Calculated properties

Calculations on UAl2 (uranium dialuminide) [#227] with r²SCAN yield a shear modulus G of 25.9 GPa, a modulus of elasticity of 70.3 GPa, a Poisson's ratio ν of 0.36, a density of 8.20 g/cc, a bulk modulus B of 81.2 GPa and a universal elastic anisotropy (A_U) of 5.6. In the lab, it shows a density of 8.1 g/cm³ (293 K) and a bulk modulus of 83 GPa.